According to DFT (r2SCAN), MgPdC (magnesium palladium carbide) (P3, No. 143) has a volumetric mass density of 5.86 g/cc, a signed distance to the hull of all other phases (positive above) of 57 meV/atom, an E_coh of 4.90 eV per atom and a density of states at the Fermi level of 0.26 per eV per atom.
According to DFT (r2SCAN), Cu2ZnO2 (Pca21) has a ΔH_f of -0.91 eV per atom.